DFT results

HfNi, (001) film, about 10 Å thick / PBE / lattice parameter a: 3.259 Å / cell parameter along the b axis: 9.820 Å / ⟨d_NN⟩: 2.592 Å / vertical distance between the top and bottom atoms: 8.055 Å
As1 Br2 K1 Sn2 (space group #187) / HSE06 (remark: doubtful: the step to a band edge, which was taken from another method's bands, may not hold here) / computed VBM–CBM gap: 0.00 eV
InGa3Sb3As (space group Amm2), neutral Ga vacancy (next to 2 As and 2 Sb), 32-atom cell, from the pure elements / r2SCAN+D3(BJ)-ATM / E_f: 2.26 eV
intermetallic PdZn (space group #166), (11-20) facet, 5.7 Å slab / LDA / ⟨d_NN⟩: 2.493 Å / extent of the slab's atomic coordinates along the surface normal: 4.204 Å / minimum interatomic distance: 2.476 Å
hafnium titanium nitride (HfTi2N3) (space group #164), (10-10) facet, 5.4 Å slab / PBE / γ_surf: 2.58 J m⁻²
SnPtSe4 (space group P-3m1) / rev-vdW-DF2 / electronic DOS in a window of about ±0.4 eV centered on the Fermi energy: 0.217 states/eV per atom
Al5P4As (space group R3m) / PET-OMAD-S+D3(BJ) (machine-learned potential) / bulk modulus B: 84 GPa
ordered W0.5Mo0.5Si2 (space group #12), (100) facet, 11.7 Å slab / PBEsol / ⟨d_NN⟩: 2.550 Å / extent of the slab's atomic coordinates along the surface normal: 10.24 Å / minimum interatomic distance: 2.512 Å
bcc Fe, (110) facet, 7.9 Å slab / r2SCAN / net magnetic moment μ: 2.68 μB/atom
ordered Bi2S1.5Te1.5 (space group #8), isolated sheet, N = 2 layers / optB86b-vdW (remark: doubtful) / EA: 4.48 eV
ordered PtSe1.25Te0.75 (space group #156), neutral antisite tellurium on the platinum sublattice (TePt) (site 1 of 4), supercell of 36 atoms / PBE+D3(BJ) (remark: doubtful: the average over energy may be far from the value at the Fermi level itself, and can even change the other way) / electronic DOS in a window of about ±0.4 eV centered on the Fermi energy: 0.341 states/eV per atom
ordered InTe0.25Se0.5S0.25 (space group #156), neutral indium monovacancy (VIn) (site 1 of 4), supercell of 32 atoms / PBE+D3(BJ) (remark: doubtful: the moment doesn't fit the electron count, so bands are partly filled on this k-mesh) / computed energy separation between the highest filled and lowest empty states: 0.000 eV
Al2 As2 B1 Sb1 (space group #44) / PBEsol / lattice parameter a: 3.886 Å / cell parameter along the b axis: 11.68 Å / unit-cell parameter c: 5.615 Å / mass per unit volume: 4.384 g/cc / ⟨d_NN⟩: 2.249 Å / minimum interatomic distance: 2.090 Å
intermetallic AgCuSn (space group #139) / PBE / atomic volume: 19.0 Å3/atom
hexagonal ZnTiO3, (0001) facet, 14.1 Å slab / PBE / E_vac − E_VBM: 6.33 eV
lutetium scandium yttrium oxide (LuScY2O6) (space group #8) / MACE-MPA-0 (machine-learned potential) / maximum phonon frequency at Γ (simulation cell): 624.8 cm-1
zinc-blende AlP (space group F-43m) / SevenNet-0 (machine-learned potential) / atomic volume: 20.8 Å3/atom
ordered HfSe0.25S0.75Te (space group #156), isolated sheet, 1-layer slab / PBE+D3(BJ) / electronic DOS in a window of about ±0.2 eV centered on the Fermi energy: 0.181 states/eV per atom
intermetallic Ti2CuAl (space group #47), neutral antisite aluminum on the copper sublattice (AlCu), supercell of 32 atoms / WC / electronic DOS in a window of about ±0.4 eV centered on the Fermi energy: 0.899 states/eV per atom
Bi1 Sb1 Se2 Te1 (space group #160), isolated sheet, N = 2 layers / HSE06 (remark: doubtful) / EA: 4.61 eV
intermetallic RhPt (space group #166), (11-20) facet, 8.2 Å slab / PBEsol / electronic DOS in a window of about ±0.2 eV centered on the Fermi energy: 1.777 states/eV per atom
intermetallic TiCo (space group #221) / r2SCAN (remark: doubtful) / electronic DOS in a window of about ±0.2 eV centered on the Fermi energy: 0.627 states/eV per atom / highest spin magnetic moment among all atomic sites: 1.275 Bohr magnetons
rock-salt PbTe (space group Fm-3m) / PBEsol / lattice parameter a: 6.444 Å / mass per unit volume: 8.312 g/cc / ⟨d_NN⟩: 3.222 Å / minimum interatomic distance: 3.222 Å; vs expt.: a = 6.462 Å (cubic, 299 K), density 8.16 g/cm³ (300 K)
HfZrC2 (space group P-6m2), (11-20) surface, 8.3 Å film / PW91 (remark: doubtful: it includes the strain energy of another functional's geometry) / γ_surf: 3.48 J m⁻²
chalcopyrite CdGeAs2, (110) facet, 16.8 Å slab / r2SCAN / EA: 4.38 eV
orthorhombic Ca2Sn, (001) facet, 4.8 Å slab / optB88-vdW / workfunction: 2.23 eV
tin lead iodide (SnPbI4) (space group #10) / PBEsol+D3(BJ) (remark: doubtful: it includes the strain energy of another functional's geometry) / E_mix (ref. PbI2 and SnI2, both P-3m1): 0.377 meV atom⁻¹
ordered CdS0.5Se0.5 (space group #160) / HSE06@PBE / computed VBM–CBM gap: 1.54 eV
As1 P1 Sn1 Zn1 (space group #9) / WC (remark: doubtful: it includes the strain energy of another functional's geometry) / enthalpy of formation: -0.12 eV per atom
Bi1 Sb1 Te3, isolated sheet / r2SCAN / EA: 4.37 eV
ordered In0.2Ga0.8P0.2Sb0.8 (space group #8), (010) facet, 8.6 Å slab / PBEsol+D3(BJ) / E_vac − E_VBM: 4.58 eV
zirconium platinum germanide (ZrPtGe) (space group #216), (110) facet, 10.8 Å slab / HSE06@PBE / computed VBM–CBM gap: 0.33 eV